Simulation summary

tetragonal Pb2CuZr (P4/nmm), +1.2% (001) biaxial strain / EAM (force field) (remark: doubtful: it relaxed to a cell whose proportions differ from the given one's by over 8%) / strain-induced change in total energy: 1.448 meV per atom / average in-plane normal stress (+ tensile, − compressive): 0.787 GPa
monoclinic Zn4MgO5 (Cm), -2.4% (100) biaxial strain / MACE-MPA-0 (machine-learned potential) / strain-induced change in total energy: 8.452 meV per atom / average in-plane normal stress (+ tensile, − compressive): -4.511 GPa
tetragonal Al7CuRu8 (I4/mmm), biaxially strained by +1.5% in the (001) plane, cell otherwise fixed / PET-OMat-S (machine-learned potential) / strain-induced change in total energy: 7.874 meV per atom / average in-plane normal stress (+ tensile, − compressive): 6.033 GPa
rocksalt InN, uniaxially strained by +0.8% along [001] / MACE-MPA-0 (machine-learned potential) / strain-induced change in total energy: 0.505 meV per atom / applied uniaxial stress (σ > 0 for tension): 1.542 GPa
W2S3Se, two-dimensional crystal, uniaxial strain εyy = -1%, y in-plane and ⊥ shortest lattice vector / Stillinger-Weber (force field) / strain-induced change in total energy: 1.110 meV per atom / σ2D (uniaxial, tensile positive): -1.234 N/m
hexagonal VN (P6_3/mmc), -2% (0001) biaxial strain / PET-OMat-S (machine-learned potential) / strain-induced change in total energy: 13.82 meV per atom / average in-plane normal stress (+ tensile, − compressive): -13.37 GPa
γ-InSe, uniaxially strained by -1% along [0001] / SevenNet-0+D3(BJ) (machine-learned potential) / strain-induced change in total energy: 0.195 meV per atom / applied uniaxial stress (σ > 0 for tension): -0.248 GPa
rhombohedral Ti2Hf2C3N (R-3m), -1% (0001) biaxial strain / PET-OMat-S (machine-learned potential) / strain-induced change in total energy: 3.708 meV per atom / average in-plane normal stress (+ tensile, − compressive): -5.354 GPa
TaNbO4 (P21/c), -0.5% biaxial strain in the (010) plane / MACE-MPA-0 (machine-learned potential) / strain-induced change in total energy: 0.409 meV per atom / average in-plane normal stress (+ tensile, − compressive): -1.095 GPa
rhombohedral NiFeSi2O6 (R-3), biaxially strained by +2% in the (0001) plane, cell otherwise fixed / DFT-PBE (remark: doubtful) / strain-induced change in total energy: 8.085 meV per atom
orthorhombic SnHfO4 (Cmmm), uniaxially strained by -2.4% along [001] / DFT-PBEsol / strain-induced change in total energy: 8.193 meV per atom / applied uniaxial stress (σ > 0 for tension): -8.788 GPa
ZnTe, +1.6% (001) biaxial strain / PET-OMat-S (machine-learned potential) / strain-induced change in total energy: 2.173 meV per atom / average in-plane normal stress (+ tensile, − compressive): 0.736 GPa